Simulation summary

r²SCAN predicts that the CuInSn2(110) surface (P4/mmm) (6.8 Å slab) has a density of electronic states g(E) within roughly 0.2 eV on either side of the Fermi level of 0.305 states/eV per atom.

r²SCAN+SOC predicts that GaGeSnY2 (P21/m) has a density of electronic states g(E) within roughly 0.4 eV on either side of the Fermi level of 0.471 states/eV per atom.

PBEsol+D3(BJ) predicts that the ordered InP0.5As0.5(11-20) surface (P-6m2) (9.7 Å slab) (remark: doubtful: it includes the strain energy of another functional's geometry) has a γ_surf of 1.01 J m⁻².

DFT-LDA predicts that a thin (111)-oriented layer of IrRh3 (~11 Å thick, outermost Ir replaced by Co) has a total magnetic moment per atom of 0.22 μ_B/atom.